Calculated properties

We ran HSE06 hybrid DFT on Te-site I in Nb5Te (C2/m, no. 12) (on 1 of 4 sublattice sites) and found that its substitutional energy is 2.08 eV. When Ge-site Si (10-fold site) in ScFe6Ge4 (R-3m, no. 166) (on 1 of 16 sublattice sites) is calculated with DFT (PBEsol) (remark: not the ground state), the substitutional energy is -0.62 eV. When Sc substituting for Ti in TiNbGe (P4/nmm) (1 in 8) is calculated with DFT (PBEsol), the substitutional energy is 0.69 eV. We ran OFR2 on Pd-site Sn (site 2 of 2) in D022 VPd3 (on 1 of 24 sublattice sites) (remark: doubtful: it includes the strain energy of another functional's geometry) and found that its substitutional energy is -0.46 eV. We ran DFT (PBEsol) on Ca-site Hf in CaRh2Ge2 (I4/mmm, no. 139) (on 1 of 5 sublattice sites) and found that its substitutional energy is 1.34 eV. We ran HSE06 hybrid DFT on Hf-site Ta in HfZr3WC5 (R3m, no. 160) (on 1 of 4 sublattice sites) (remark: doubtful: it includes the strain energy of another functional's geometry) and found that its substitutional energy is 0.33 eV. We ran MACE-MPA-0 (machine-learned potential) on Ag-site Au (site 6 of 6) in Ag2Cu (P3m1, no. 156) (on 1 of 24 sublattice sites) and found that its substitutional energy is -0.26 eV. When Sb-site In in CaPt7Sb2P2 (I4/mmm, no. 139) (on 1 of 4 sublattice sites) is calculated with r²SCAN+SOC (remark: doubtful: it includes the strain energy of another functional's geometry), the substitutional energy is -0.03 eV. We ran vdW-DF3-opt1 on Zn-site In in stannite copper zinc germanium selenide (I-42m, no. 121) (on 1 of 4 sublattice sites) (remark: doubtful: it includes the strain energy of another functional's geometry) and found that its substitutional energy is 0.58 eV. We ran SevenNet-0 (machine-learned potential) on Ag-site Zn in ordered Ag2S0.5Se0.5 (P4mm, no. 99) (on 1 of 16 sublattice sites) and found that its substitutional energy is -0.47 eV. We ran r2SCAN meta-GGA on Mo-site Lu in A15 Mo3Sn (Pm-3n, no. 223) (on 1 of 24 sublattice sites) and found that its substitutional energy is -0.06 eV. When Ti-site Hf in YTi2Co3 (P4/mmm, no. 123) (on 1 of 8 sublattice sites) is calculated with PET-OMat-S (machine-learned potential), the substitutional energy is 0.06 eV. When Au substituting for Co (12-fold site) in Ti4Co7Ge3Si3 (R3m) (1 in 14) is calculated with DFT (PBEsol), the substitutional energy is 1.79 eV. When Cd-site Tl (site 2 of 4) in ordered CdS0.75Te0.25 (Pm, no. 6) (on 1 of 16 sublattice sites) is calculated with HSE06 hybrid DFT (remark: doubtful: it includes the strain energy of another functional's geometry), the substitutional energy is 1.52 eV. When Sn-site Pb in Sr2Pt4Ga3Sn (P-4m2, no. 115) (on 1 of 4 sublattice sites) is calculated with DFT (PBEsol), the substitutional energy is 0.93 eV. We ran HSE06 hybrid DFT on Se substituting for O (site 4 of 4) in SnAl4O7 (Pmn21) (1 in 28) and found that its substitutional energy is 4.90 eV. When Ir substituting for Rh (site 1 of 2) in Rh2CoAl4 (P4/mmm) (1 in 8) is calculated with r2SCAN meta-GGA, the substitutional energy is -0.08 eV. When Li substituting for Au in Au2Cu13 (P-1) (1 in 4) is calculated with DFT-LDA (remark: doubtful: it includes the strain energy of another functional's geometry), the substitutional energy is -0.32 eV. When In-site Pb in InSnSb (P3m1, no. 156) (on 1 of 9 sublattice sites) is calculated with DFT (PBEsol) (remark: doubtful), the substitutional energy is 0.23 eV. We ran r2SCAN meta-GGA on Ge-site Sn in La6SiGe2Se3 (P-1, no. 2) (on 1 of 6 sublattice sites) and found that its substitutional energy is 0.52 eV. When Te-site As (next to 2 Bi, 3 K and 1 Sc) in K2ScBiTe4 (P2/m, no. 10) (on 1 of 16 sublattice sites) is calculated with DFT-LDA (remark: doubtful: it includes the strain energy of another functional's geometry), the substitutional energy is 1.55 eV. We ran r²SCAN+rVV10 on Te substituting for S (7-fold site) in Na2PtS2 (Cmc21) (1 in 12) and found that its substitutional energy is 1.03 eV. When Si substituting for Cr in C15 NbCr2 (Fd-3m) (1 in 16) is calculated with HSE06 hybrid DFT (remark: doubtful: it includes the strain energy of another functional's geometry), the substitutional energy is -3.16 eV. When Ti-site Fe in L12 TiPt3 (on 1 of 8 sublattice sites) is calculated with PET-OMat-S (machine-learned potential), the substitutional energy is 2.42 eV.